HSEsol predicts that the (010) RhAsTe surface [Pca2₁, no. 29] (slab thickness = 12.3 Å) has an electron affinity (EA) of 4.53 eV.
HSE06 predicts that the (11-20) surface of YCuS2 [P3m1] (3.9 Å film) has an electron affinity (EA) of 2.57 eV.
LDA gives the (100) Li₂HgSiSe₄ surface [I-42m, no. 121] (slab thickness = 14.3 Å) an electron affinity (EA) of 4.21 eV.
PBEsol+D3(BJ) gives the (010) MgAg₂SiSSe₃ surface [Cm, no. 8] (slab thickness = 16.2 Å) an electron affinity (EA) of 4.44 eV.
r2SCAN gives the (100) YBiV₂O₈ surface [I-4m2, no. 119] (slab thickness = 10.8 Å) an electron affinity (EA) of 4.45 eV.
WC predicts that the (10-11) tricalcium dinitride surface [P-3m1, no. 164] (slab thickness = 8.9 Å) has an electron affinity (EA) of 1.54 eV.
BEEF-vdW gives a nanosheet of HfSn₂S₄Se₂ [C2/m, no. 12] (3 ML) an electron affinity (EA) of 5.87 eV.
LDA predicts that the (010) Cs₂TiF₄Cl₂ surface [C2/m, no. 12] (slab thickness = 10.3 Å) has an electron affinity (EA) of 4.20 eV.
HISS predicts that the (001) KTiPSe₅ surface [C2/m, no. 12] (slab thickness = 13.1 Å) has an electron affinity (EA) of 4.20 eV.
r2SCAN predicts that the (100) surface of Ga3Al2P5 [Imm2] (5.8 Å film) has an electron affinity (EA) of 5.01 eV.
HSE06 predicts that the (110) FrRbMnF₆ surface [F-43m, no. 216] (slab thickness = 9.4 Å) has an electron affinity (EA) of 3.81 eV.
HSE06 predicts that the (010) InGaAl₃Sb₅ surface [Imm2, no. 44] (slab thickness = 8.8 Å) has an electron affinity (EA) of 3.86 eV.
LDA gives the (11-20) surface of AgInTe2 [P3m1] (6.8 Å film) an electron affinity (EA) of 4.55 eV.
HSE06 gives the (001) surface of Fe2GeO5 [Cmcm] (14.2 Å film) an electron affinity (EA) of 5.99 eV.
HSE06 predicts that the (11-20) In₅NP₂Sb₂ surface [R3m, no. 160] (slab thickness = 6.3 Å) (remark: doubtful: the cells may differ in a second way, such as a distortion that only some of them made, so their differences needn't come from the stated change) has an electron affinity (EA) of 4.19 eV.
EV93 gives the (10-11) SrBi₂O₆ surface [P6₃/mcm, no. 193] (slab thickness = 6.6 Å) an electron affinity (EA) of 5.12 eV.